A freestanding sheet of TaMoS4 in Cm, no. 8 (2 layers) was studied in optB88-vdW, where its work function equals 6.23 eV.